Simulation summary

| compound | symmetry | system | theory | remark | result | measured |
|---|---|---|---|---|---|---|
| CrMnSb2O8 | Cmmm | - | DFT-HSE06 | not the ground state | theoretical band gap 2.07 eV | - |
| MnGaGe | P4/nmm | - | PET-OMat-S (machine-learned potential) | - | shear modulus (Hill average) 52.34 GPa; Young's modulus (Hill average) 134.5 GPa; elastic constant C11 144.1 GPa; elastic constant C12 94.51 GPa; elastic constant C13 62.74 GPa; elastic constant C33 215.7 GPa | - |
| columbite TiO₂ | - | Ag_Ti, substituted fraction x = 1/8 | DFT-HSE06 | doubtful: it includes the strain energy of another functional's geometry | substitution energy 12.51 eV | - |
| stannite-type Cu₂ZnSiTe₄ | - | Mo_Si, substituted fraction x = 1/5 | r²SCAN+rVV10 | - | substitution energy 1.16 eV | - |
| TaWMo | I4mm | - | r²SCAN+SOC | - | density of states within about 0.2 eV of the Fermi level 0.381 states/eV per atom; mean Fermi velocity 7.595 10⁵ m/s | - |
| YTlSeTe(112̄0) surface | P6̄m2 | 10.5 Å slab | WC | - | ionization energy 4.35 eV | - |
| Mg₂MnCl₆ | - | S_Cl (next to 1 Mg and 2 Mn) in a sheet, substituted fraction x = 1/18 | SevenNet-l3i5 (machine-learned potential) | - | substitution energy 1.72 eV | - |
| Y7Pd2Se2 | Imm2 | (010) surface, 7.6 Å film | DFT-PBEsol | - | work function 3.66 eV | - |
| TaMoS₃Se | P3m1 | - | HISS | - | density of states within about 0.4 eV of the Fermi level 0.284 states/eV per atom | - |
| GeS2 | P42/nmc | Cu substituting for Ge, 1 in 8 | DFT-r2SCAN | doubtful: the moment doesn't fit the electron count, so bands are partly filled on this k-mesh | net spin moment of the cell 1.391 μB; largest spin moment on one atom 0.216 μB | - |
| BaAl₂Te₄(100) surface | P4/nbm | 16.9 Å slab | DFT-r2SCAN | - | electron affinity 3.56 eV | - |
| ordered Cd₀.₂₅Zn₀.₇₅S₀.₅Se₀.₅ | Cm | - | DFT-r2SCAN | - | energy of formation -0.87 eV/atom | - |
| Y5AgS4 | C2/m | - | DFT-PBEsol | - | energy of formation -1.76 eV/atom | - |
| ordered In₀.₂₅Ga₀.₇₅Sb | R3m | Vac_Sb⁰ (site 8 of 8), vs. pure elements, 48 atoms/cell | DFT-PBEsol | doubtful | defect formation energy 2.70 eV | - |
| LiIO₃ | P3 | Cd_Li, substituted fraction x = 1/6 | WC | doubtful: the moment doesn't fit the electron count, so bands are partly filled on this k-mesh | net spin moment of the cell 0.834 μB; largest spin moment on one atom 0.035 μB | - |
| FeCo₂Ge₂ | Pmma | - | DFT-HSE06 | doubtful | energy of formation -0.07 eV/atom | - |
| ZnV₂O₆ | Amm2 | Va_O⁰ (1-fold site), supercell of 36 atoms | EV93 | - | net spin moment of the cell 2.003 μB; largest spin moment on one atom 1.158 μB | - |
| Sc₆Se₅ | C2/m | - | r²SCAN+rVV10 | - | theoretical band gap 0.00 eV | - |
| CaNi₄Sn₂(101) surface | I4/mcm | 8.1 Å slab | DFT-PBEsol | - | surface energy 1.45 J/m2 | - |
| Heusler TaNi₂Al | - | - | r²SCAN+rVV10 | - | theoretical band gap 0.00 eV | band gap = 0 eV (Heusler, a metal, no gap) |
| TaWS₄ | Pmmn | - | rVV10 | - | density of states within about 0.4 eV of the Fermi level 0.465 states/eV per atom; shear modulus (Hill average) 32.24 GPa; Young's modulus (Hill average) 81.46 GPa; Poisson's ratio (Hill average) 0.264 | - |
| Pt₉Pd₂Au | P4/mmm | Ni_Pt (site 3 of 4), substituted fraction x = 1/36 | DFT-PBEsol | - | density of states within about 0.4 eV of the Fermi level 1.437 states/eV per atom; spin polarisation near the Fermi level -3.24 %; largest spin moment on one atom 0.679 μB | - |
| CeS2 | P4/nmm | (100) surface, 4.0 Å film | BEEF-vdW | - | ionization energy 7.03 eV | - |
| MgTiO3 | P-1 | (100) surface, 15.1 Å film | r²SCAN+rVV10 | - | electron affinity 1.85 eV | - |